Computed values

Ni2HfS4 (space group I41/a) was studied in r2SCAN, where its total magnetic moment per atom equals 0.0 μB per atom.
Within r2SCAN+rVV10, Ra6BaPt2Te2 (space group P-3m1, trigonal) (spin polarisation off) is found to have an enthalpy of formation of -1.0 eV/atom.